With HSE06 on r2SCAN geometries, we obtain for an In atom (bonded to 6 O at 2.09 to 2.34 Å) in amorphous mixed oxide of indium, gallium and zinc in the atomic proportions 1:1:2 (defect-free, quenched sample 1) (remark: such values missed their lab check, which had only other elements; a learned potential made the glass) an indium-115 quadrupolar coupling C_Q of -154 MHz. Calculations on a 5-layer stack of WS2 in AbA BaB CbC BaB AbA stacking (sites lettered from the bottom, anions in capitals) with rev-vdW-DF2 (remark: not checked against measurements) yield an interplanar spacing across the van der Waals gap between layers 1 and 2 from the bottom of 3.056 angstrom, an interplanar spacing across the van der Waals gap between layers 2 and 3 from the bottom of 3.050 angstrom, an interplanar spacing across the van der Waals gap between layers 3 and 4 from the bottom of 3.050 angstrom and an interplanar spacing across the van der Waals gap between layers 4 and 5 from the bottom of 3.056 angstrom. Calculations on tricarbonyl(trimethylenemethane)ruthenium adsorbed on a full inhibitor layer of acetic acid (bound by AcOH + OH* → C2H3O2* + H2O; 5.7 per nm²), less one molecule per cell, on wurtzite CoO(0001) with 5.7 bridging OH per nm² (a model of cobalt's native oxide) (1.40 nm² cell, gas at 10 Pa) with transition-state theory on rev-vdW-DF2//r2SCAN+rVV10 (remark: not checked against measurements; this method nearly closes the oxide's gap; with estimated vibrations) yield a log10 of the equilibrium fractional coverage of the molecular (non-dissociated) precursor state at 250 °C, ignoring its reactions of -9.0. Calculations on Ni randomly substituted for Si in cubic NiSi2 [No. 225] (12.1 per 100 lattice sites, or 18% of the Si sites, atoms at rest, averaged over directions) with PBEsol + Kubo-Greenwood (remark: not checked against measurements) yield a residual electrical resistivity of 65.4 micro-ohm cm and a residual resistivity per unit defect concentration of 5.4 μΩ cm per % of sites. Calculations on interstitial Y in diamond cubic Si [Fd-3m] (charge 0, spin 3/2, about Td symmetry, nucleus: Si with 4 Si at 2.35 to 2.36 Å, 8.07 Å from the atom with the most spin, mean of 24 alike) with r2SCAN on HSE06 geometries (remark: the ground state is unsure; probably depends on the cell's size) yield an atomic spin population (Voronoi partitioning) of 0.008 electrons. With DFT (r2SCAN), we obtain for N migration by the interstitial mechanism in TiSi [Pnma] (at the highest saddle for diffusion in three dimensions, N next to 1 Si and 3 Ti) a vibrational quantum of N for the lower of two modes orthogonal to the reaction coordinate (rigid host) of 35 meV and a higher N vibrational frequency ħω normal to the jump path in a rigid host lattice of 100 meV. With rev-vdW-DF2, we obtain for *CH3C(CH)C(CH2)CH2 + *O → *CH3C(C)C(CH2)CH2 + *OH on Ru(10-15) (remark: this method missed its lab check) an activation energy relative to the separately adsorbed reactants of 1.02 eV. With PBE0-D3(BJ)/SMD//B3LYP-D4 with 12 explicit outer waters, we obtain for the aqueous equilibrium [NbO(OH)4(H2O)]⁻ ⇌ [NbO2(OH)3]²⁻ + H2O + H⁺ (remark: the same calculation in ωB97M-V/SMD missed its lab check; the method's mean absolute error on like measurements is 2.2 log units) an acidity constant pK_a at 25 °C of 8.2.